Q: What does HSE06+SOC give for holes in the valence band of Zr2Pd2InSb (zirconium palladium indium antimonide) (I-42d, No. 122)?
A: The peak thermoelectric power factor per relaxation time at 300 K is 13 ×10¹⁰ W/(m K² s), the peak thermoelectric power factor per relaxation time at 600 K is 35 ×10¹⁰ W/(m K² s) and the peak thermoelectric power factor per relaxation time at 900 K is 51 ×10¹⁰ W/(m K² s).

Q: What does HSE06+SOC give for holes in the valence band of Ca2F2Mg5O22Si8 (C2/m, No. 12)?
A: The peak thermoelectric power factor per relaxation time at 300 K is 7.4 ×10¹⁰ W/(m K² s), the peak thermoelectric power factor per relaxation time at 600 K is 9.1 ×10¹⁰ W/(m K² s) and the peak thermoelectric power factor per relaxation time at 900 K is 9.7 ×10¹⁰ W/(m K² s).

Task: estimate the r2SCAN+SOC result for holes in the valence band of IrSb2 (iridium antimonide) (P21/c, No. 14) (remark: The undoped crystal's own electrons and holes change the coefficient by 10 μV/K or more up to 10¹⁸ per cm³ at 600 K and up to 10¹⁹ at 900 K, and the second set's often at heavier doping and lower temperature too. Those values hang on the gap, and on giving electrons and holes the same relaxation time. HSE06 gives these bands a gap of 0.81 eV).
Answer: peak thermoelectric power factor per relaxation time at 300 K 16 ×10¹⁰ W/(m K² s), peak thermoelectric power factor per relaxation time at 600 K 41 ×10¹⁰ W/(m K² s) and peak thermoelectric power factor per relaxation time at 900 K 66 ×10¹⁰ W/(m K² s)

Q: What does HSE06+SOC give for holes in the valence band of CaSnS2 (calcium tin sulfide) (P21/m, No. 11)?
A: The peak thermoelectric power factor per relaxation time at 300 K is 5.5 ×10¹⁰ W/(m K² s), the peak thermoelectric power factor per relaxation time at 600 K is 16 ×10¹⁰ W/(m K² s) and the peak thermoelectric power factor per relaxation time at 900 K is 30 ×10¹⁰ W/(m K² s).

Task: estimate the r2SCAN+SOC result for electrons in the conduction band of C7H5KOS (C2/c, No. 15).
Answer: peak thermoelectric power factor per relaxation time at 300 K 3.6 ×10¹⁰ W/(m K² s), peak thermoelectric power factor per relaxation time at 600 K 6.4 ×10¹⁰ W/(m K² s) and peak thermoelectric power factor per relaxation time at 900 K 7.4 ×10¹⁰ W/(m K² s)

Task: estimate the r2SCAN+SOC result for electrons in the conduction band of zircon-type O4VY.
Answer: peak thermoelectric power factor per relaxation time at 300 K 4.5 ×10¹⁰ W/(m K² s), peak thermoelectric power factor per relaxation time at 600 K 12 ×10¹⁰ W/(m K² s) and peak thermoelectric power factor per relaxation time at 900 K 20 ×10¹⁰ W/(m K² s)

Task: estimate the HSE06+SOC result for holes in the valence band of B6Ba8N12Sr (Pm-3m, No. 221).
Answer: peak thermoelectric power factor per relaxation time at 300 K 21 ×10¹⁰ W/(m K² s), peak thermoelectric power factor per relaxation time at 600 K 47 ×10¹⁰ W/(m K² s) and peak thermoelectric power factor per relaxation time at 900 K 58 ×10¹⁰ W/(m K² s)

Q: What does r2SCAN+SOC give for holes in the valence band of diamond (C)?
A: The peak thermoelectric power factor per relaxation time at 300 K is 13 ×10¹⁰ W/(m K² s), the peak thermoelectric power factor per relaxation time at 600 K is 37 ×10¹⁰ W/(m K² s) and the peak thermoelectric power factor per relaxation time at 900 K is 66 ×10¹⁰ W/(m K² s).

Task: estimate the HSE06+SOC result for holes in the valence band of Ca6PtO8 (calcium platinum oxide) (Fm-3m, No. 225).
Answer: peak thermoelectric power factor per relaxation time at 300 K 13 ×10¹⁰ W/(m K² s), peak thermoelectric power factor per relaxation time at 600 K 14 ×10¹⁰ W/(m K² s) and peak thermoelectric power factor per relaxation time at 900 K 12 ×10¹⁰ W/(m K² s)

Q: What does HSE06+SOC give for holes in the valence band of CsHO (Pnma, No. 62)?
A: The peak thermoelectric power factor per relaxation time at 300 K is 34 ×10¹⁰ W/(m K² s), the peak thermoelectric power factor per relaxation time at 600 K is 44 ×10¹⁰ W/(m K² s) and the peak thermoelectric power factor per relaxation time at 900 K is 44 ×10¹⁰ W/(m K² s).

Task: estimate the HSE06+SOC result for electrons in the conduction band of Hf2Pt2AlSb (hafnium platinum aluminum antimonide) (I-42d, No. 122).
Answer: peak thermoelectric power factor per relaxation time at 300 K 11 ×10¹⁰ W/(m K² s), peak thermoelectric power factor per relaxation time at 600 K 28 ×10¹⁰ W/(m K² s) and peak thermoelectric power factor per relaxation time at 900 K 50 ×10¹⁰ W/(m K² s)

Q: What does r2SCAN+SOC give for electrons in the conduction band of GaGeS (R-3m, No. 166) (remark: The undoped crystal's own electrons and holes change the coefficient by 10 μV/K or more up to 10¹⁸ per cm³ at 600 K and up to 10¹⁹ at 900 K, and the second set's often at heavier doping and lower temperature too. Those values hang on the gap, and on giving electrons and holes the same relaxation time. r2SCAN usually makes a gap too narrow. HSE06 gives these bands a gap of 0.67 eV)?
A: The maximum S²σ/τ at 300 K for abs(S) ≥ 100 μV/K is 1.6 ×10¹⁰ W/(m K² s) and the maximum S²σ/τ at 600 K for abs(S) ≥ 100 μV/K is 4.6 ×10¹⁰ W/(m K² s).

Task: estimate the HSE06+SOC result for holes in the valence band of O7Pb2Sb2 (Ima2, No. 46).
Answer: peak thermoelectric power factor per relaxation time at 300 K 13 ×10¹⁰ W/(m K² s), peak thermoelectric power factor per relaxation time at 600 K 17 ×10¹⁰ W/(m K² s) and peak thermoelectric power factor per relaxation time at 900 K 17 ×10¹⁰ W/(m K² s)

Task: estimate the HSE06+SOC result for holes in the valence band of Ca2S5Sb2 (P21/c, No. 14).
Answer: peak thermoelectric power factor per relaxation time at 300 K 7.7 ×10¹⁰ W/(m K² s), peak thermoelectric power factor per relaxation time at 600 K 16 ×10¹⁰ W/(m K² s) and peak thermoelectric power factor per relaxation time at 900 K 26 ×10¹⁰ W/(m K² s)

Task: estimate the HSE06+SOC result for electrons in the conduction band of trirutile Al2O6Te.
Answer: peak thermoelectric power factor per relaxation time at 300 K 2.7 ×10¹⁰ W/(m K² s), peak thermoelectric power factor per relaxation time at 600 K 7.2 ×10¹⁰ W/(m K² s) and peak thermoelectric power factor per relaxation time at 900 K 12 ×10¹⁰ W/(m K² s)

Task: estimate the r2SCAN+SOC result for holes in Sr2Pb (Pnma) (remark: The undoped crystal's own electrons and holes change the coefficient by 10 μV/K or more up to 10¹⁹ per cm³ at 600 K and up to 10²⁰ at 900 K, and the second set's often at heavier doping and lower temperature too. Those values, of which some even have their sign reversed, hang on the gap, and on giving electrons and holes the same relaxation time. r2SCAN usually makes a gap too narrow. HSE06 gives these bands a gap of 0.12 eV).
Answer: peak thermoelectric power factor per relaxation time at 300 K 4.4 ×10¹⁰ W/(m K² s), peak thermoelectric power factor per relaxation time at 600 K 9.4 ×10¹⁰ W/(m K² s) and peak thermoelectric power factor per relaxation time at 900 K 12 ×10¹⁰ W/(m K² s)

Task: estimate the r2SCAN+SOC result for holes in the valence band of GePtSe (Pca21, No. 29) (remark: The undoped crystal's own electrons and holes change the coefficient by 10 μV/K or more up to 10¹⁸ per cm³ at 600 K and up to 10¹⁹ at 900 K, and the second set's often at heavier doping and lower temperature too. Those values, of which some even have their sign reversed, hang on the gap, and on giving electrons and holes the same relaxation time. r2SCAN usually makes a gap too narrow. HSE06 gives these bands a gap of 0.86 eV).
Answer: peak thermoelectric power factor per relaxation time at 300 K 26 ×10¹⁰ W/(m K² s), peak thermoelectric power factor per relaxation time at 600 K 60 ×10¹⁰ W/(m K² s) and peak thermoelectric power factor per relaxation time at 900 K 83 ×10¹⁰ W/(m K² s)

Q: What does HSE06+SOC give for holes in Mg2SnSiN4 (I-42m)?
A: The peak thermoelectric power factor per relaxation time at 300 K is 12 ×10¹⁰ W/(m K² s), the peak thermoelectric power factor per relaxation time at 600 K is 22 ×10¹⁰ W/(m K² s) and the peak thermoelectric power factor per relaxation time at 900 K is 30 ×10¹⁰ W/(m K² s).

Task: estimate the HSE06+SOC result for holes in BaCaSiS4 (P21/m).
Answer: peak thermoelectric power factor per relaxation time at 300 K 9.5 ×10¹⁰ W/(m K² s), peak thermoelectric power factor per relaxation time at 600 K 19 ×10¹⁰ W/(m K² s) and peak thermoelectric power factor per relaxation time at 900 K 29 ×10¹⁰ W/(m K² s)

Task: estimate the HSE06+SOC result for electrons in the conduction band of ordered MgTe0.5S0.5 (R3m, No. 160).
Answer: maximum S²σ/τ at 900 K for abs(S) ≥ 100 μV/K 10 ×10¹⁰ W/(m K² s)

Q: What does r2SCAN+SOC give for holes in the valence band of GeNb2O6 (Cc, No. 9)?
A: The peak thermoelectric power factor per relaxation time at 300 K is 8.4 ×10¹⁰ W/(m K² s), the peak thermoelectric power factor per relaxation time at 600 K is 14 ×10¹⁰ W/(m K² s) and the peak thermoelectric power factor per relaxation time at 900 K is 16 ×10¹⁰ W/(m K² s).

Q: What does HSE06+SOC give for electrons in BaY2S4 (Pnma)?
A: The peak thermoelectric power factor per relaxation time at 300 K is 3.6 ×10¹⁰ W/(m K² s), the peak thermoelectric power factor per relaxation time at 600 K is 10 ×10¹⁰ W/(m K² s) and the peak thermoelectric power factor per relaxation time at 900 K is 17 ×10¹⁰ W/(m K² s).

Q: What does r2SCAN+SOC give for electrons in In2TeSe4 (I4/m)?
A: The peak thermoelectric power factor per relaxation time at 300 K is 12 ×10¹⁰ W/(m K² s), the peak thermoelectric power factor per relaxation time at 600 K is 32 ×10¹⁰ W/(m K² s) and the peak thermoelectric power factor per relaxation time at 900 K is 51 ×10¹⁰ W/(m K² s).

Q: What does r2SCAN+SOC give for electrons in the conduction band of tetragonal Ruddlesden-Popper Hf2O7Sr3?
A: The peak thermoelectric power factor per relaxation time at 300 K is 5.5 ×10¹⁰ W/(m K² s), the peak thermoelectric power factor per relaxation time at 600 K is 12 ×10¹⁰ W/(m K² s) and the peak thermoelectric power factor per relaxation time at 900 K is 25 ×10¹⁰ W/(m K² s).